| Crystal | Space group | System | Theory | Remark | Result |
|---|---|---|---|---|---|
| Ca5Hg3 | Fmmm | Ga substituting for Hg (9-fold site), 1 in 12 | hybrid DFT (HSE06) | - | density of states within about 0.4 eV of the Fermi level 0.686 states/eV per atom |
| L12 NbRu3 | - | cadmium-for-ruthenium substitution (Cd_Ru), site fraction 1/24 | hybrid DFT (HSE06) | - | density of states within about 0.4 eV of the Fermi level 0.785 states/eV per atom |
| ZrPd14Bi | P4/mmm | neutral interstitial nitrogen (N_i), supercell of 32 atoms | r²SCAN+D3(BJ)+SOC | - | density of states within about 0.4 eV of the Fermi level 0.827 states/eV per atom |
| LaYGeSe | R3m | antimony-for-germanium substitution (Sb_Ge), site fraction 1/7 | hybrid DFT (HSE06) | doubtful: the average over energy may be far from the value at the Fermi level itself, and can even change the other way | density of states within about 0.4 eV of the Fermi level 0.136 states/eV per atom |
| Mg8Rh2Au | C2/m | - | r²SCAN+SOC | - | density of states within about 0.4 eV of the Fermi level 0.335 states/eV per atom |
| Hf3Zr6N | Cmc2_1 | - | r²SCAN-L | - | density of states within about 0.4 eV of the Fermi level 0.806 states/eV per atom |
| MoP | P3m1 | sodium-for-molybdenum substitution (Na_Mo), site fraction 1/18 | DFT-PBEsol | - | density of states within about 0.4 eV of the Fermi level 0.389 states/eV per atom |
| 2H-TaS2 | P63/mmc | La substituting for Ta, 1 in 8 | TM | doubtful: the cells may differ in a second way, such as a distortion that only some of them made, so their differences needn't come from the stated change | density of states within about 0.4 eV of the Fermi level 0.521 states/eV per atom |
| Ta3Mo3CN3 | P4mm | tungsten-for-molybdenum substitution (W_Mo) (next to 2 N), site fraction 1/12 | r²SCAN+SOC | - | density of states within about 0.4 eV of the Fermi level 0.377 states/eV per atom |
| A15 Mo3Ir | - | palladium-for-molybdenum substitution (Pd_Mo), site fraction 1/24 | r²SCAN+SOC | - | density of states within about 0.4 eV of the Fermi level 0.897 states/eV per atom |
| Ti10Ge7 | P-31m | vanadium-for-titanium substitution (site 2 of 3), site fraction 1/20 | HSE03 | - | density of states within about 0.4 eV of the Fermi level 0.534 states/eV per atom |
| filled skutterudite YFe4P12 | - | - | hybrid DFT (HSE06) | - | density of states within about 0.4 eV of the Fermi level 0.173 states/eV per atom; shear modulus (Hill average) 127.0 GPa; Young's modulus (Hill average) 305.5 GPa; elastic constant C11 350.8 GPa; elastic constant C12 81.75 GPa; elastic constant C44 122.2 GPa |
| Nb5AsTe2 | P1 | middle pair | r²SCAN+SOC | - | density of states within about 0.4 eV of the Fermi level 0.575 states/eV per atom |
| Ti8CO4 | P-4m2 | neutral interstitial titanium (Ti_i), supercell of 26 atoms | DFT-PBEsol | - | density of states within about 0.4 eV of the Fermi level 0.582 states/eV per atom |
| Ru3RhPt | P3m1 | Ga substituting for Pt (next to 6 Pt, 3 Rh and 3 Ru), 16.7% Ga | DFT (r2SCAN) | - | density of states within about 0.4 eV of the Fermi level 0.999 states/eV per atom |
| Mg2InBi | P4/mmm | - | r²SCAN+SOC | - | density of states within about 0.4 eV of the Fermi level 0.358 states/eV per atom |
| In2AsSb | P4/nmm | N substituting for As, 1 in 8 | DFT-PBEsol | - | density of states within about 0.4 eV of the Fermi level 0.377 states/eV per atom |
| PtCd2Ag2 | Cm | - | r²SCAN+D3(BJ) | - | density of states within about 0.4 eV of the Fermi level 0.296 states/eV per atom; energy of mixing from PtAg4 and PtCd4 in the I4/m structure -60.81 meV/atom |
| Ta3WIr4 | Pmmm | - | DFT (r2SCAN) | - | density of states within about 0.4 eV of the Fermi level 0.596 states/eV per atom |
| Sr2CaPt6PdB2 | P-1 | neutral vacant strontium site (Va_Sr), supercell of 36 atoms | DFT (r2SCAN) | - | density of states within about 0.4 eV of the Fermi level 0.279 states/eV per atom |
| 1T-PtSe2 | P-3m1 | yttrium-for-platinum substitution (Y_Pt), site fraction 1/9 | r²SCAN+D3(BJ) | - | density of states within about 0.4 eV of the Fermi level 0.230 states/eV per atom |
| Ru2B3 | P63/mmc | Ga substituting for Ru, 25% Ga | hybrid DFT (HSE06) | - | density of states within about 0.4 eV of the Fermi level 0.324 states/eV per atom |
| Hf4MoPd3 | P4/mmm | - | DFT (r2SCAN) | - | density of states within about 0.4 eV of the Fermi level 0.814 states/eV per atom |
| TiRhCu4 | F-43m | - | DFT (r2SCAN) | - | density of states within about 0.4 eV of the Fermi level 0.618 states/eV per atom |
| Ti2In2N | R-3m | - | DFT-PBEsol | - | density of states within about 0.4 eV of the Fermi level 0.522 states/eV per atom |
| WPd5Cu4 | P4/mmm | neutral W vacancy, 40-atom cell | BEEF-vdW | - | density of states within about 0.4 eV of the Fermi level 0.709 states/eV per atom |
| HfZrTi2N4 | R-3m | tungsten-for-hafnium substitution (W_Hf), site fraction 1/4 | r²SCAN+SOC | - | density of states within about 0.4 eV of the Fermi level 0.381 states/eV per atom |
| Au14AgAl | P4/mmm | neutral Al-on-Au antisite (site 3 of 5), 32-atom cell | MS2 | - | density of states within about 0.4 eV of the Fermi level 0.310 states/eV per atom |
| phi-AgIn2 | I4/mcm | Y substituting for Ag, 25% Y | hybrid DFT (HSE06) | - | density of states within about 0.4 eV of the Fermi level 0.358 states/eV per atom |
| W2NiCuAl4 | Pmmm | - | vdW-DF | - | density of states within about 0.4 eV of the Fermi level 0.470 states/eV per atom |
| HfZn3Ga3 | R-3m | - | vdW-DF3-opt2 | - | density of states within about 0.4 eV of the Fermi level 0.282 states/eV per atom |
| Zr4VC2N3 | Imm2 | neutral vacant zirconium site (Va_Zr) (site 3 of 4), supercell of 30 atoms | r²SCAN+SOC | - | density of states within about 0.4 eV of the Fermi level 0.299 states/eV per atom |